Computed values

According to rev-vdW-DF2 with HSE06 band edges, H in an interstitial position in tetragonal SnO (μi = μi(pure element) for every species) (remark: an unsure finite-size correction; not checked against measurements) has a formation energy for EF in the middle of the band gap of 1.27 eV and a stable charge state q at midgap EF of 1 e.

At the HSE06 on r2SCAN geometries level, an O atom (bonded to 1 In, 1 Ga and 1 Zn; 3.31 Å from the defect) at an O vacancy holding one H (charge -1; as H on metal; the missing O was bonded to 2 In, 1 Ga and 1 Zn; nearest metals Zn at 1.8 Å, In at 1.8 Å, Ga at 1.9 Å, In at 2.7 Å and Ga at 3.3 Å) in InGaZnO4 (amorphous, quench rate = 270 K/ps) (remark: such values missed their lab check; a learned potential made the glass; it may ionize in a larger cell; metals trap two of the electrons, and in HSE06 such forms are almost never as stable as charge +1; includes a lasting rearrangement of the glass) shows a nuclear quadrupole coupling constant C_Q of ¹⁷O of 4.86 MHz.

At the r2SCAN level, scandium-doped HfO2 in the polar Pca2_1 phase, Sc on 12.5% of cation sites with compensating V_O on 3.12% of O sites (fully relaxed, one Hf28Sc4O62 special quasirandom structure (SQS), single-domain, x_1 along the long axis and x_3 along P, with P referenced to fluorite) (remark: not checked against measurements) shows a C44 of 81 GPa, a C55 of 75 GPa and a C66 of 111 GPa.

According to r2SCAN, the substitutional-interstitial Ti-C pair (Ti on the Ir site) in cubic Ir (Fm-3m) (separated by 3.39 Å, 3 host atoms adjacent to both, 6 Ir around C, 108-site supercell) has a relaxation volume difference ΔΩ_rel (pair minus sum of isolated defects) of 0.0 Å3, a largest displacement among the host lattice atoms of 0.11 Å, a Bader charge on Ti of 1.58 e, a closest Ti-Ir contact of 2.68 Å, a displacement of Ti from the ideal lattice site of 0.05 Å and a Bader charge on C of -0.61 e.

According to ωB97M-V/SMD//B3LYP-D4 with 12 explicit outer waters, the dissociation of C6H13NO4 into H⁺ and C6H12NO4⁻ in aqueous solution (ligand, in any protonation state: bicinate) (remark: the method's mean absolute error on like measurements is 1.1 log units) has a pKa value at 25 °C of 8.7 and a standard molar Gibbs energy of reaction at 25 °C of 49.5 kJ/mol.

At the r2SCAN+rVV10 level, Si(100)-(2×1) with one H on each dimer atom and adsorbed GeCl4 (coverage 0.85 × 10¹⁴ cm⁻², molecular state) (remark: at best metastable, as a reacted form is lower in r2SCAN+rVV10) shows a deformation energy of the substrate of 0.02 eV, a molecular deformation energy on adsorption of 0.00 eV, an interaction energy between the deformed adsorbate and the deformed surface of -0.35 eV, a nonlocal dispersion contribution to the adsorption energy of -0.29 eV, a change in zero-point energy upon adsorption of 0.01 eV and a highest harmonic ν̃ of the adsorbate of 447 cm⁻¹.

According to PBE0-D3(BJ), gaseous CF has a r(C-F) between the central atom and the ligand of 1.269 Å, an IAO atomic charge at the C center of 0.14 e and a net Bader charge on the C center of 0.68 e.

At the r2SCAN+rVV10 level, antimony-doped ZrO2 in the polar Pca2_1 phase, Sb on 12.5% of cation sites with compensating V_O on 3.12% of O sites (0 GPa, Zr28Sb4O62 quasirandom supercell, single configuration) (remark: not checked against measurements) shows a unit-cell parameter a of 5.341 Å, a unit-cell dimension along the b axis of 5.091 Å and a cell length c of 5.112 Å.

At the ωB97M-V/C-PCM//B3LYP-D4 level, HF-induced Sn–O bond scission in Sn(OH)3-OSi(OH)3 (a cluster representing tin silicate) in water (3 additional explicit H₂O, etchant at 1 mol L⁻¹, path starting with binding of the new group at the metal center) (remark: this method missed its lab check; the change with temperature is unreliable; the metal has fewer neighbors than in many solids, so may react far more easily than its film; the metal may hold too few waters; ωB97M-V's barriers on metals are below measured ones; forms with a further bridge, which can be much lower, were left out) shows a log10 of the reaction rate per bond in 1/s from the Eyring equation at 80 °C with 1 M etchant of 5.1.

At the HSE06 level, H adsorbed on free-standing single-layer 2H-MoSe2 (remark: the same atoms are lower as another defect; such sites, shapes and spins missed their lab check) shows a z(H) − z(outer atomic plane), charge state q = 0 of 1.16 Å, a H Bader charge, charge state 0 of -0.07 e, a net spin magnetic moment (q = -1) of 0.0 μB, a shortest H–Se bond length, charge state -1 of 1.58 Å, a z(H) − z(outer atomic plane), charge state q = -1 of 1.17 Å and a H Bader charge, charge state -1 of -0.16 e.

According to HSE06, Zr replacing Y in rhombohedral YOF (R-3m) (μi = μi(pure element) for every species) (remark: a hybrid suits this metal reservoir poorly; not checked against measurements) has a formation energy for EF in the middle of the band gap of 0.52 eV, a stable charge state q at midgap EF of 1 e, a defect formation energy ΔHD,q (q = +1, EF = EV) of -2.79 eV, a defect formation energy ΔHD,q (q = 0, EF = EV) of 2.78 eV, a defect formation energy ΔHD,q (q = -1, EF = EV) of 8.77 eV and a defect formation energy ΔHD,q (q = -2, EF = EV) of 15.15 eV.

At the ωB97X-D3(BJ) level, gaseous O3⁺ (doublet, much stretched, cation of: ozone) (remark: DFT may falsely share the charge between the ion's pieces) shows a harmonic frequency ω_1 (of 3 modes, lowest first) of 221 cm⁻¹, a harmonic frequency ω_2 (of 3 modes, lowest first) of 348 cm⁻¹ and a harmonic frequency ω_3 (of 3 modes, lowest first) of 1812 cm⁻¹.

At the r2SCAN level, an O atom (bonded to 4 Ga at 1.89 to 2.11 Å) in amorphous Ga-Zn oxide (Ga:Zn = 5:1) (defect-free, quenched sample 2) (remark: such values missed their lab check; a learned potential made the glass) shows a nuclear quadrupole coupling constant C_Q of ¹⁷O of 2.76 MHz and a quadrupolar asymmetry parameter ηQ of 0.51.

According to PBE0-D3(BJ)/SMD//B3LYP-D4 with no outer waters, the aqueous conversion of [Co(C2H4NO2)(H2O)4]⁺ (octahedral, quartet, ligand bound by 1 O on N and 1 carbonyl O, protonated at amide N) to [Co(C2H4NO2)(H2O)3]⁺ (trigonal bipyramidal, quartet, ligand bound by 1 O on N and 1 carbonyl O, protonated at amide N) (balanced by liquid water; ligand, in any protonation state: acetohydroxamate) (remark: not checked against measurements) has a standard Gibbs energy change at 25 °C of 5.7 kJ/mol.

According to ωB97M-V/SMD//B3LYP-D4, the second transition state in the aqueous oxidation of the Si-Si bond of Si(SiH3)2(OH)-SiH3 (a cluster model of silicon) by HO2⁻ (1 further explicit water, etchant at 1 mol/L, multistep oxidation; at this point: Si-O forms, Si-Si breaks, O-O breaks and H transfer) (remark: the vibrations don't confirm a saddle) has a Wiberg bond order between the central Si and the leaving Si of 0.72, a central Si atomic charge (IAO) of 0.78 e and a leaving-silicon IAO charge of 0.24 e.

At the HSE06 level, an O vacancy with 2 N in place of 2 O beside it near the interface of amorphous Al2O3 on amorphous InGa3Zn2O8 (0.3 Å into the amorphous InGa3Zn2O8 from interface 1) (remark: one site in one model) shows a net spin magnetic moment in charge state -2 of 0.00 μB.

At the r2SCAN level, an H atom (neighbours Zn at 1.81 Å (which has 4 O); nearest O at 1.86 and 2.51 Å) with the most spin in its sphere at interstitial H (charge 0; as H on metal; nearest metals Zn at 1.8 Å, Zn at 2.3 Å, Zn at 2.3 Å, Ga at 2.3 Å and Ga at 2.5 Å) in amorphous In-Ga-Zn oxide (In:Ga:Zn = 4:1:1) (remark: a learned potential made the glass; the structure isn't a minimum in HSE06; this form is never the stable one in HSE06) shows an A_iso(¹H) of 914 MHz, a ¹H hyperfine coupling tensor principal component (smallest in magnitude) of 912 MHz, an A_mid(¹H) (hyperfine principal value of intermediate magnitude) of 913 MHz and a strongest principal hyperfine coupling to the hydrogen-1 nucleus of 917 MHz.

At the scalar-relativistic ωB97M-V level, a free pair of neutral rubidium and mercury atoms (lowest-lying state found, measured from the free-atom dissociation limit) (remark: not checked against measurements) shows an interatomic potential energy U(r) at r = 1.4 Å of 51.09 eV, an interatomic potential energy U(r) at r = 1.5 Å of 35.49 eV, an interatomic potential energy U(r) at r = 1.6 Å of 25.02 eV, an interatomic potential energy U(r) at r = 1.8 Å of 12.99 eV, an interatomic potential energy U(r) at r = 2 Å of 7.100 eV and an interatomic potential energy U(r) at r = 2.2 Å of 4.033 eV.

According to scalar-relativistic r2SCAN, a free pair of neutral mercury and lead atoms (lowest-lying state found, measured from the free-atom dissociation limit) (remark: not checked against measurements) has an interatomic potential energy U(r) at r = 0.45 Å of 8450.4 eV, an interatomic potential energy U(r) at r = 0.5 Å of 5909.6 eV, an interatomic potential energy U(r) at r = 0.6 Å of 3148.4 eV, an interatomic potential energy U(r) at r = 0.7 Å of 1802.0 eV, an interatomic potential energy U(r) at r = 0.8 Å of 1071.0 eV and an interatomic potential energy U(r) at r = 0.9 Å of 658.3 eV.

At the transition-state theory on r2SCAN+rVV10 level, the reaction Hf-O + H2 → Hf-H + H-O of one molecule with one Hf-O bond in amorphous HfO2 (at one 2.17 Å bond picked as typical, with the attacked Hf bonded to 7 O, and the leaving O to 4 Hf at angles of 101°, 106° and 130° to the bond) (remark: not checked against measurements; a learned potential made the glass; rough, as the saddle's unstable mode wasn't resolved; the attacked bond doesn't fully break; no tunnelling or back reaction) shows a log10(A/s⁻¹) at 25 °C (ZPE term included in A) of 12.0, a log10(A/s⁻¹) at 400 °C (ZPE term included in A) of 12.2 and a log10(A/s⁻¹) at 900 °C (ZPE term included in A) of 12.1.

At the r2SCAN level, F solute at the (10-12)[1-210] STGB in hcp Ru (substitutional at Ru site, 5.84 solute atoms/nm²) (remark: the solute changed the boundary's structure) shows a min. F-Ru interatomic distance, d_min of 2.13 Å, a Bader charge on the fluorine solute of -0.71 e and a dilation normal to the GB plane relative to the clean GB of -0.22 Å.

According to rev-vdW-DF2, the reaction of adsorbed Al(N(CH3)2)2 with adsorbed TiBr4 to form adsorbed Al(N(CH3)2)2Br and TiBr3 on the Al-terminated (110) surface of γ-TiAl (remark: this method puts whole depositions too far uphill) has a reaction energy with each species adsorbed separately of 0.02 eV.

According to r2SCAN ΔSCF on HSE06 geometries, an Al atom (bonded to 3 O at 1.75 to 1.83 Å and 1 Al at 2.54 Å; 1.5 Å from the defect's centre; 3.1 Å into the amorphous Al2O3 from the interface at the N face (000-1) of Al0.25Ga0.75N) at an O vacancy (charge 0; 2.9 Å into the amorphous Al2O3 from the interface at the N face (000-1) of Al0.25Ga0.75N) in a stack of Al2O3 on Al0.25Ga0.75N(0001) (remark: atoms' shifts narrowly missed their lab check; one small model of the interface; the glass has partly ordered; the frozen core made Al's shifts 12% off in test molecules; includes this model's interface dipole) has an Al 2p binding energy shift referenced to the average in the interior of defect-free Al0.25Ga0.75N of 0.15 eV.

At the r2SCAN+rVV10 level, SiCl4 precursor or reactant on an unpassivated monoclinic ZrO2(-111) surface (coverage 0.75 × 10¹⁴ cm⁻², molecular state) (remark: at best metastable, as a reacted form is lower in r2SCAN+rVV10) shows a length of the shortest adsorbate-to-surface Cl-Zr bond of 2.68 Å, a length of the shortest adsorbate-to-surface Si-O bond of 1.68 Å and a maximum change in Si–Cl bond length upon adsorption of 0.185 Å.